Calculated properties

At the DFT-r2SCAN level, rhombohedral WCo4NiSi9 (R3m) (uniaxial strain ε = -2.4% along [1-100]) shows a ⟨ε_⊥⟩ of 0.740 %. At the HSE06+D3 level, rhombohedral ordered Bi2Se1.5Te1.5 (R3m) (uniaxial strain ε = +1.6% along [11-20]) shows a ⟨ε_⊥⟩ of -0.524 %. At the DFT-r2SCAN level, Y2Co4Si3P (P4mm) (+2% uniaxial strain along [110]) shows a ⟨ε_⊥⟩ of -0.528 %. At the r2SCAN+D3(BJ) level, rhombohedral Lu2CCl2 (R-3m) (uniaxial strain ε = -2% along [1-100]) shows a ⟨ε_⊥⟩ of 0.404 %.